Ca4In6O13 (space group No. 45)
functional: HSE06
total magnetic moment per atom: 0.00 μB/atom